Simulation summary

| Formula | Symmetry | System | measured | Method | Result |
|---|---|---|---|---|---|
| hcp Ni | P63/mmc | - | Ni (Fm-3m): Young's modulus = 207 GPa, longitudinal speed of sound = 5600 m/s (298 K), transverse speed of sound = 2.96 km/s (polycrystal, 293 K); Ni (fcc, Fm-3m): shear modulus = 76 GPa; Ni (phase not stated): Poisson's ratio = 0.31 (commercially pure, 99.5% Ni) | PET-OMat-S (machine-learned potential) | G_VRH 77.28 GPa; Hill Young's modulus EH 205.8 GPa; E − E_fcc 27.40 meV per atom; VRH Poisson's ratio 0.332; aggregate compressional wave velocity VP 5.832 km/s; aggregate shear-wave velocity VS 2.928 km/s |
| HfNi12Ga3 | P4/mmm | -1% biaxial strain in the (001) plane | - | LDA | εzz (z normal to the (001) plane) 1.375 % |
| AlN₅Ti₄ | R3̄m | - | - | MACE-MPA-0 (machine-learned potential) | mean atomic volume 9.4 Å^3/atom |
| TaNbO5 | Pmn21 | +3% biaxial strain in the (001) plane, other dimensions held | - | HSE06@PBE | computed energy band gap 4.09 eV |
| Si2N2O | Cmc21 | - | - | GLLB-SC | effective mass of electrons 0.48 m_0 |
| S₅Se₃Zr₄ | - | two-dimensional crystal | - | LDA | computed energy band gap 0.59 eV |
| GaO₃Sc | Cm | - | - | PBE | Sc-site bond distance averaged over the first neighbor shell 2.095 angstrom |
| GeOs | P2₁3 | +1.6% biaxial strain in the (111) plane | - | HSE06@PBE | computed minimum direct energy gap 0.819 eV |
| AsIn₂Mg₄Sb | P4/mmm | - | - | revPBE | mean atomic volume 23.8 Å^3/atom |
| GeO₄Si | Cmmm | - | - | PBEsol | cell parameter a 6.062 angstrom; cell length b 6.129 angstrom; c-axis length 2.785 angstrom; density ρ 5.286 g/cm³; average nearest-neighbor distance ⟨dNN⟩ 1.809 angstrom; shortest center-to-vertex distance in the Si coordination polyhedron 1.799 angstrom |
| LaO₄Ta | Cmmm | - | - | PBE | computed energy band gap 2.44 eV |
| AsIMo | R3m | +2% uniaxial strain along [1-100] | - | LDA | mean atomic volume 21.4 Å^3/atom |